Computed values

Crystal & System & Functional & Remark & ΔS$_{sub}$(298 K, 1 bar) [J/(mol K)] \\
\hline
sublimation 1/2 Cu2(C6H6F9O3P)4(O2CCF3)2(s) → CuC14F21H12O8P2(g) (C6H6F9O3P has SMILES FC(F)(F)COP(OCC(F)(F)F)OCC(F)(F)F) & molecular crystal, space group P21/c, 2 formula units per primitive cell, an ordered model of a disordered crystal & rev-vdW-DF2 & this method missed its lab check on differences between like compounds; probably too high, as the crystal has no thermal expansion or disorder; a very soft mode may overstate the entropy and pressure & 322 \\
solid Zr(C13H14)(OMe)(Me) (C13H14 has SMILES CC(C)(c1ccc[cH-]1)c1ccc[cH-]1) & molecular crystal, space group P21/c, 4 formula units per primitive cell & rev-vdW-DF2 & this method missed its lab check on differences between like compounds; probably too high, as the crystal has no thermal expansion or disorder & 227 \\
solid Pd(C7H5O2)2 (C7H5O2 has SMILES O=c1cccccc1[O-]) & molecular crystal, space group P21/c, 4 formula units per primitive cell & rev-vdW-DF2 & this method missed its lab check on differences between like compounds; probably too high, as the crystal has no thermal expansion or disorder & 220 \\
solid Gd(C5HMe4)3 (C5HMe4 has SMILES Cc1c(C)c(C)[cH-]c1C) & molecular crystal, space group R-3, 2 formula units per primitive cell, hypothetical packing copied from the Y analogue & rev-vdW-DF2 & this method missed its lab check on differences between like compounds; probably too high, as the crystal has no thermal expansion or disorder & 237 \\
solid Cu(C8H23Si3)(C11H20N2) (C8H23Si3 has SMILES CC[Si-]([Si](C)(C)C)[Si](C)(C)C, C11H20N2 has SMILES CC(C)(C)n1[c-][n+](C(C)(C)C)cc1) & molecular crystal, space group P-1, 2 formula units per primitive cell & rev-vdW-DF2 & this method missed its lab check on differences between like compounds; probably too high, as the crystal has no thermal expansion or disorder & 274 \\
sublimation of 2 BeCl$_2$(s) to Be$_2$Cl$_4$(g) & framework structure, space group I41/acd, 16 formula units per primitive cell & rev-vdW-DF2 & this method missed its lab check on differences between like compounds; probably too high, as the crystal has no thermal expansion or disorder & 220 \\
solid Fe2(C4H8Se2)(CO)6 (C4H8Se2 has SMILES CC(C[Se-])C[Se-]) & molecular crystal, space group Pnma, 4 formula units per primitive cell & rev-vdW-DF2 & this method missed its lab check on differences between like compounds; probably too high, as the crystal has no thermal expansion or disorder & 225 \\
solid C4N4S4Si (SMILES S=C=N[Si](N=C=S)(N=C=S)N=C=S) & molecular crystal, space group I41/a, 8 formula units per primitive cell & rev-vdW-DF2 & this method missed its lab check on differences between like compounds; probably too high, as the crystal has no thermal expansion or disorder; a very soft mode may overstate the entropy and pressure & 262 \\
solid Fe(C5H4Me)2 & molecular crystal, space group P21/c, 4 formula units per primitive cell & rev-vdW-DF2 & this method missed its lab check on differences between like compounds; probably too high, as the crystal has no thermal expansion or disorder & 197 \\